Simulation summary

[r2SCAN] monoclinic Sr₃C₄Te (space group C2/m): conduction-band density of states effective mass = 0.93 m_e, density of states effective mass of holes mdh = 1.73 m_e, minimum energy separation to the next conduction band for states near the CBM = 1.59 eV, lightest principal electron mass = 0.35 m_e, effective electron mass mn* in the direction of largest mass = 0.65 m_e, abs(Ec↑ − Ec↓) = 0.00 eV
[r2SCAN] tetragonal Pb₃O₂(OH)₂·H₂O (space group P4₂/nmc): conduction-band density of states effective mass = 1.48 m_e, density of states effective mass of holes mdh = 14.51 m_e, ⟨mh*⟩ (r²SCAN) = 5.53 m_e, minimum energy separation to the next conduction band for states near the CBM = 0.00 eV, lightest principal electron mass = 0.60 m_e, effective electron mass mn* in the direction of largest mass = 0.61 m_e
[r2SCAN+rVV10] La6WO12 (space group R-3): conduction-band density of states effective mass = 13.44 m_e, density of states effective mass of holes mdh = 14.42 m_e, minimum energy separation to the next conduction band for states near the CBM = 0.06 eV, lightest principal electron mass = 10.23 m_e, effective electron mass mn* in the direction of largest mass = 11.76 m_e, abs(Ec↑ − Ec↓) = 0.00 eV
[r2SCAN+rVV10, without spin-orbit coupling, at 300 K] hexagonal gallium sesquisulfide (space group P6₃cm): conduction-band density of states effective mass = 0.43 m_e, density of states effective mass of holes mdh = 4.38 m_e
[r2SCAN] NiAs-type barium monoxide (space group P6₃/mmc): conduction-band density of states effective mass = 1.27 m_e, density of states effective mass of holes mdh = 2.83 m_e, minimum energy separation to the next conduction band for states near the CBM = 2.28 eV, lightest principal electron mass = 0.50 m_e, effective electron mass mn* in the direction of largest mass = 0.63 m_e, abs(Ec↑ − Ec↓) = 0.00 eV; vs experiment: BaO (phase not stated): electron mass = 0.59 m_e (600 K, Hall mobility)
[r2SCAN, at 300 K] monoclinic Si₁₆C₁₅N (space group Pm): conduction-band density of states effective mass = 0.63 m_e, density of states effective mass of holes mdh = 1.16 m_e
[r2SCAN+rVV10, without spin-orbit coupling, at 300 K] LiSrAs (space group P63/mmc): conduction-band density of states effective mass = 1.32 m_e, density of states effective mass of holes mdh = 0.87 m_e
[r2SCAN] orthorhombic ZnBeO₂ (space group Pna2₁): conduction-band density of states effective mass = 0.39 m_e, density of states effective mass of holes mdh = 3.04 m_e, minimum energy separation to the next conduction band for states near the CBM = 3.37 eV, lightest principal electron mass = 0.38 m_e, effective electron mass mn* in the direction of largest mass = 0.43 m_e, abs(Ec↑ − Ec↓) = 0.00 eV